Simulation summary

r²SCAN+rVV10 predicts that Ti3Pd2 [P4/mmm, No. 123] has a D(E) averaged from about 0.2 eV below to about 0.2 eV above E_F of 0.983 states/eV per atom, a DOS spin polarization near E_F of 9.98 % and a maximum site-projected spin moment of 0.727 μ_B.
PBEsol gives beta-uranium disilicide [P6/mmm, No. 191] a D(E) averaged from about 0.2 eV below to about 0.2 eV above E_F of 1.828 states/eV per atom, an average electron speed at the Fermi level of 1.738 10⁵ m/s, a DOS spin polarization near E_F of 43.44 % and a maximum site-projected spin moment of 1.272 μ_B.
HSE06 predicts that CuAuSn [F-43m, No. 216] has a D(E) averaged from about 0.2 eV below to about 0.2 eV above E_F of 0.286 states/eV per atom and an average electron speed at the Fermi level of 14.47 10⁵ m/s.
WC predicts that the AgCuAu2Sn2 (1 0 0) surface [Immm, No. 71] (4.0 Å thin film) (remark: doubtful) has a D(E) averaged from about 0.2 eV below to about 0.2 eV above E_F of 0.345 states/eV per atom.